amorphous SiO₂ surface bearing 4.1 OH groups per nm², reaction [C2H3O2]* + TiCl4 → Cl* + [C2H3O2]TiCl3 at a full inhibitor layer of acetic acid (bound by AcOH + OH* → C2H3O2* + H2O; 3.4 per nm²), less one molecule per cell,, cell footprint 1.45 nm²; r2SCAN+rVV10 (remark: an unconfirmed saddle; one patch of a glass that a learned potential made; the slab has a lower form); Bader charge of the reacting Si atom at the transition state: 3.30 e; Bader charge of the reacting O atom at the transition state: -1.38 e; Bader charge of the reacting Ti atom at the transition state: 2.11 e; Bader charge of the reacting Cl atom at the transition state: -0.63 e